Simulation summary

formula & case & functional & remark & free-surface segregation energy, ΔE_seg^FS, relative to substitutional solute in bulk Cu, for the lowest-energy site on either fracture surface (negative = segregation favored) [eV] \\
\hline
Na-doped Cu Σ5 (310)[001] symmetric tilt grain boundary (fcc) & solute coverage of one atom per 0.81 nm² & DFT-r2SCAN & not checked against measurements & -2.78 \\